Calculated properties

With HSE06, we obtain for the (001) surface of ScBiO4 (P2/c) (10.6 Å film) a mean NN distance of 2.035 Å, a slab thickness between the outermost nuclei of 9.769 Å and a smallest interatomic separation of 1.983 Å.
With HSE06+D3, we obtain for an ultrathin sheet of HfPt2S6 (R-3) (2-layer) a mean NN distance of 2.403 Å, a vertical height h between the lowest and highest atoms of 8.689 Å and an average interlayer spacing of 5.936 Å.
With PBEsol, we obtain for a slab model of the (100) surface of Pt2AgZn2 (thickness ≈ 7 Å, indices referred to the ordered cell, Rh substituted for the outermost Pt) a mean NN distance of 2.581 Å, a vertical height h between the lowest and highest atoms of 6.087 Å and a distance from a substituted site to the nearest host atom in the film of 2.526 Å.
With HSE06, we obtain for the (001) surface of aluminum orthoniobate (P2/c) (7.3 Å thick) a mean NN distance of 1.849 Å, a slab thickness between the outermost nuclei of 6.508 Å and a smallest interatomic separation of 1.800 Å.
Calculations on the (010) surface of Fe5Ni (C2/m) (3.6 Å film) with PBEsol (remark: not the ground state) yield a mean NN distance of 2.407 Å, a slab thickness between the outermost nuclei of 2.405 Å and a smallest interatomic separation of 2.403 Å.
With r2SCAN, we obtain for the (110) surface of V3Ir (Fm-3m) (6.3 Å thick) a mean NN distance of 2.529 Å, a slab thickness between the outermost nuclei of 4.175 Å and a smallest interatomic separation of 2.497 Å.
With r2SCAN, we obtain for the (311) surface of L12 Pt3In (Pm-3m) (7.2 Å thick) a mean NN distance of 2.716 Å, a slab thickness between the outermost nuclei of 6.058 Å and a smallest interatomic separation of 2.688 Å.
Calculations on the (110) surface of Ti5CN4 (I4/mmm) (8.4 Å thick) with r2SCAN yield a mean NN distance of 2.036 Å, a slab thickness between the outermost nuclei of 6.576 Å and a smallest interatomic separation of 1.944 Å.
With r2SCAN+rVV10, we obtain for a sheet of SnBr2 (P-3m1) (2 layers) a mean NN distance of 2.997 Å, a vertical height h between the lowest and highest atoms of 9.775 Å and an average interlayer spacing of 6.405 Å.
Calculations on the (100) surface of HgP2 (Pna21) (4.9 Å film) with HSE06 yield a mean NN distance of 2.276 Å, a slab thickness between the outermost nuclei of 2.734 Å and a smallest interatomic separation of 2.168 Å.
With PBEsol, we obtain for a slab model of the (100) surface of VRh8 (~8 Å thick ({110} of the parent cubic lattice), outermost Rh replaced by Ni) a mean NN distance of 2.459 Å, a vertical height h between the lowest and highest atoms of 6.288 Å and a distance from a substituted site to the nearest host atom in the film of 2.399 Å.
Calculations on the (10-11) surface of Ir2PdSn4 (R-3m) (10.8 Å thick) with r2SCAN yield a mean NN distance of 2.678 Å, a slab thickness between the outermost nuclei of 9.104 Å and a smallest interatomic separation of 2.617 Å.
With r2SCAN, we obtain for the (11-20) surface of Sc2Pd3Sn2 (R3m) (4.5 Å thick) a mean NN distance of 2.629 Å, a slab thickness between the outermost nuclei of 2.471 Å and a smallest interatomic separation of 2.533 Å.
Calculations on the (100) surface of HfRu2Si2 (I4/mmm) (4.0 Å thick) with r2SCAN yield a mean NN distance of 2.446 Å, a slab thickness between the outermost nuclei of 2.536 Å and a smallest interatomic separation of 2.362 Å.
With r2SCAN, we obtain for the (010) surface of Zr2TiN2 (C2/m) (9.2 Å thick) a mean NN distance of 2.115 Å, a slab thickness between the outermost nuclei of 7.148 Å and a smallest interatomic separation of 2.032 Å.
With r2SCAN, we obtain for the (001) surface of ZrNbO4 (C2/m) (19.2 Å thick) a mean NN distance of 1.954 Å, a slab thickness between the outermost nuclei of 17.48 Å and a smallest interatomic separation of 1.807 Å.
With r2SCAN, we obtain for the (110) surface of Nb8In (I4/mmm) (6.9 Å thick) a mean NN distance of 2.787 Å, a slab thickness between the outermost nuclei of 4.857 Å and a smallest interatomic separation of 2.766 Å.
With r2SCAN, we obtain for the (110) surface of VMo (Fd-3m) (12.9 Å thick) a mean NN distance of 2.601 Å, a slab thickness between the outermost nuclei of 10.70 Å and a smallest interatomic separation of 2.571 Å.
Calculations on the (100) surface of ScHf2Zn9 (C2/m) (4.2 Å thick) with r2SCAN yield a mean NN distance of 2.548 Å, a slab thickness between the outermost nuclei of 2.797 Å and a smallest interatomic separation of 2.404 Å.
Calculations on the (10-11) surface of SrMg2Cu2Sn2 (R-3m) (11.5 Å thick) with r2SCAN yield a mean NN distance of 2.764 Å, a slab thickness between the outermost nuclei of 10.69 Å and a smallest interatomic separation of 2.501 Å.
Calculations on a slab model of the (10-10) surface of Hf2Ni4ZnIn (≈7 Å thick, Ni → Co substitution at the outermost Ni sites) with PBEsol yield a mean NN distance of 2.387 Å, a vertical height h between the lowest and highest atoms of 5.745 Å and a distance from a substituted site to the nearest host atom in the film of 2.330 Å.
With PBEsol, we obtain for a slab model of the (11-20) surface of NiCuAl3 (≈8 Å thick, Al → Co substitution at the outermost Al sites) a mean NN distance of 2.324 Å, a vertical height h between the lowest and highest atoms of 6.249 Å and a distance from a substituted site to the nearest host atom in the film of 2.271 Å.
Calculations on the (10-10) surface of Ca2Pd3Sb (P63/mmc) (4.8 Å film) with r2SCAN yield a mean NN distance of 2.819 Å, a slab thickness between the outermost nuclei of 3.599 Å and a smallest interatomic separation of 2.639 Å.
Calculations on the (100) surface of WCoPt2 (I4/mmm) (7.5 Å thick) with r2SCAN yield a mean NN distance of 2.626 Å, a slab thickness between the outermost nuclei of 5.805 Å and a smallest interatomic separation of 2.601 Å.